DFT results

Q: What does DFT (PBE) give for PtSc [Cmcm]?
A: The bulk modulus B0 is 119 GPa.

Task: estimate the DFT (PBE) result for D019 GaTi3.
Answer: bulk modulus B0 117 GPa

Q: What does r2SCAN meta-GGA give for TaMo4Sb2 [I4/mmm] (no spin)?
A: The bulk modulus B0 is 82 GPa.

Task: estimate the r2SCAN meta-GGA result for IrLi4Os [P63/mmc].
Answer: bulk modulus B0 83 GPa

Task: estimate the r2SCAN meta-GGA result for GeHfSc3Si7 [Pmm2].
Answer: bulk modulus B0 99 GPa

Task: estimate the r2SCAN meta-GGA result for PRuTi [P-62m].
Answer: bulk modulus B0 236 GPa

Task: estimate the r2SCAN meta-GGA result for CsGdTe4 [P4/nbm].
Answer: bulk modulus B0 28 GPa

Q: What does r2SCAN meta-GGA give for PdSn2 [Fm-3m]?
A: The bulk modulus B0 is 90 GPa.

Q: What does r2SCAN meta-GGA give for FeHMn3O8 [Pm]?
A: The bulk modulus B0 is 208 GPa.

Q: What does r2SCAN meta-GGA give for LuPt3O4 [Pm-3n] (no spin)?
A: The bulk modulus B0 is 216 GPa.

Task: estimate the r2SCAN meta-GGA result for SiYZn [I-4m2].
Answer: bulk modulus B0 93 GPa

Task: estimate the r²SCAN+rVV10 result for Hg3O6S [Cm].
Answer: bulk modulus B0 67 GPa

Task: estimate the DFT (PBE) result for GaIrY [Pnma].
Answer: bulk modulus B0 123 GPa

Task: estimate the DFT (PBE) result for B6ScTi2 [P6/mmm].
Answer: bulk modulus B0 230 GPa

Task: estimate the DFT (PBE) result for DyMg8 [P-3m1].
Answer: bulk modulus B0 35 GPa

Q: What does r2SCAN meta-GGA give for NaBa2Ag6 [P6/mmm]?
A: The bulk modulus B0 is 39 GPa.

Task: estimate the DFT (PBE) result for Na2RbS4Sb [I-42m].
Answer: bulk modulus B0 19 GPa

Q: What does r2SCAN meta-GGA give for F6NaP [P-31c]?
A: The bulk modulus B0 is 14 GPa.

Q: What does r²SCAN+rVV10 give for BiCsGe [P63mc]?
A: The bulk modulus B0 is 26 GPa.

Q: What does DFT (PBE) give for LaZn4 [Cmcm]?
A: The bulk modulus B0 is 66 GPa.

Task: estimate the r2SCAN meta-GGA result for GdP4RbRu4 [P4/mmm].
Answer: bulk modulus B0 82 GPa

Q: What does DFT (PBE) give for EuOs4B4 [P42/nmc]?
A: The bulk modulus B0 is 256 GPa.

Task: estimate the r2SCAN meta-GGA result for ZrSnTe [P4/nmm].
Answer: bulk modulus B0 88 GPa

Task: estimate the r2SCAN meta-GGA result for B2Be7Se10 [C2].
Answer: bulk modulus B0 78 GPa

Q: What does r²SCAN+rVV10 give for Br3ClCu3Li [R3m]?
A: The bulk modulus B0 is 43 GPa.

Q: What does DFT (PBE) give for B2 LuPd?
A: The bulk modulus B0 is 100 GPa.

Task: estimate the r²SCAN+rVV10 result for F4OW [I4].
Answer: bulk modulus B0 24 GPa

Q: What does r2SCAN meta-GGA give for RuScZn [Cmcm]?
A: The bulk modulus B0 is 140 GPa.

Q: What does r²SCAN+rVV10 give for CdO7P2Rb2 [P21/c]?
A: The bulk modulus B0 is 39 GPa.

Q: What does r2SCAN meta-GGA give for Al5Ca3Ga4 [P4/mmm]?
A: The bulk modulus B0 is 54 GPa.

Task: estimate the DFT (PBE) result for B10Ti3W2 [R-3m].
Answer: bulk modulus B0 278 GPa

Task: estimate the r2SCAN meta-GGA result for Al3LiSc2 [R-3m].
Answer: bulk modulus B0 77 GPa